Simulation summary

Q: What does DFT (r2SCAN) give for Zn4SiGeSe8 [I-4]?
A: The hole effective mass (harmonic mean over directions) is 1.277 m_0 and the enthalpy of mixing ΔH_mix from the I4̄2d end members Zn₂SiSe₄ and Zn₂GeSe₄ is 0.976 meV/atom.

Task: estimate the MVS result for Be₄SO₃ [Imma, no. 74].
Answer: hole effective mass (harmonic mean over directions) 0.808 m_0 and median energy of optical transitions 11.31 eV

Task: estimate the hybrid DFT (HSE06) result for Cs₂AgAuCl₂F₄ [Fmmm, no. 69].
Answer: hole effective mass (harmonic mean over directions) 0.537 m_0

Task: estimate the HISS result for LuAP [Pm3̄m, no. 221].
Answer: hole effective mass (harmonic mean over directions) 0.730 m_0

Task: estimate the DFT (PBEsol) result for Cs5KS6 [Amm2] (remark: doubtful).
Answer: hole effective mass (harmonic mean over directions) 2.797 m_0

Q: What does DFT (r2SCAN) give for RbZnP [P6₃/mmc, no. 194]?
A: The hole effective mass (harmonic mean over directions) is 0.216 m_0.

Task: estimate the vdW-DF result for CsAlH₂ [Cmcm, no. 63].
Answer: hole effective mass (harmonic mean over directions) 0.315 m_0

Task: estimate the DFT (PBEsol) result for BaSr₄SnS₆ [C2/m, no. 12] (remark: doubtful).
Answer: hole effective mass (harmonic mean over directions) 1.017 m_0

Q: What does DFT (PBEsol) give for BeZnTe₂ [Pna2₁, no. 33]?
A: The hole effective mass (harmonic mean over directions) is 0.317 m_0, the GH is 31.05 GPa, the aggregate Young's modulus Y (VRH) is 78.37 GPa, the Poisson's ratio νH in the Hill approximation is 0.262 and the aggregate compressional wave velocity VP is 4.175 km s⁻¹.

Task: estimate the DFT (r2SCAN) result for KTlTe₂ [I4/mcm, no. 140] (remark: doubtful: the gap is so narrow that the bands may be inverted).
Answer: hole effective mass (harmonic mean over directions) 0.637 m_0

Q: What does LAK give for GaSiO₃ [P3̄1m, no. 162]?
A: The hole effective mass (harmonic mean over directions) is 0.617 m_0.

Q: What does DFT (r2SCAN) give for Cs₃RbBa₄As₂Sb₂ [I4mm, no. 107] (remark: doubtful: two programs disagree under PBEsol)?
A: The hole effective mass (harmonic mean over directions) is 1.212 m_0.

Q: What does vdW-DF2 give for MgS₂C₂O₆F₆ [R3̄, no. 148] (remark: doubtful)?
A: The hole effective mass (harmonic mean over directions) is 8.890 m_0.

Task: estimate the DFT (r2SCAN) result for SrLaCuTe₃ [P2₁/m, no. 11] (remark: doubtful).
Answer: hole effective mass (harmonic mean over directions) 0.752 m_0

Q: What does DFT (LDA) give for Zn₃Al₃As₂PS₃ [Cm, no. 8]?
A: The hole effective mass (harmonic mean over directions) is 0.301 m_0.

Task: estimate the hybrid DFT (HSE06) result for chalcopyrite cadmium silicon arsenide.
Answer: hole effective mass (harmonic mean over directions) 0.177 m_0

Task: estimate the MS-PBEl result for Rb₄GaI₅ [I4, no. 79].
Answer: hole effective mass (harmonic mean over directions) 2.128 m_0

Q: What does DFT (r2SCAN) give for C₃Sn₃Si₂ [Cm, no. 8]?
A: The hole effective mass (harmonic mean over directions) is 0.290 m_0.

Q: What does r²SCAN+D3(BJ) give for ordered InTe₀.₅Se₀.₅ [P3̄m1, no. 164]?
A: The hole effective mass (harmonic mean over directions) is 0.178 m_0.

Q: What does DFT (PBEsol) give for hafnium germanate [I4₁/amd, no. 141]?
A: The hole effective mass (harmonic mean over directions) is 2.311 m_0, the GH is 91.61 GPa, the aggregate Young's modulus Y (VRH) is 240.9 GPa, the C11 is 384.9 GPa, the C12 is 83.35 GPa and the C13 is 143.9 GPa.

Task: estimate the MS1 result for LaAuS2 [Pmma] (remark: doubtful: the gap is so narrow that the bands may be inverted).
Answer: hole effective mass (harmonic mean over directions) 0.494 m_0

Q: What does r²SCAN+SOC give for PtGaS [P2₁, no. 4]?
A: The hole effective mass (harmonic mean over directions) is 0.289 m_0.

Q: What does hybrid DFT (HSE06) give for Cs₂RbTcO₄ [I4̄2m, no. 121] (remark: doubtful)?
A: The hole effective mass (harmonic mean over directions) is 8.777 m_0.

Task: estimate the GLLB-SC result for Pt₂TeSCl₄ [P1, no. 1].
Answer: hole effective mass (harmonic mean over directions) 1.185 m_0